DFT results

When Hf₂Zr₂NbN₅ in R3m is calculated with r2SCAN, the formation energy is -1.76 eV/atom.